DFT results

SevenNet-l3i5 (machine-learned potential) gives TlHgInCl6 in P312 a VRH shear modulus G of 3.40 GPa, a Hill Young's modulus E_H of 9.61 GPa, a second-order elastic constant C11 of 33.49 GPa, a second-order elastic constant C12 of 22.86 GPa, a second-order elastic constant C13 of 13.02 GPa and a second-order elastic constant C33 of 17.15 GPa.
DFT (LDA) gives CsPdTe(010) surface in C2/m (thickness t = 4.6 Å) an ionization potential (IP) of 3.34 eV.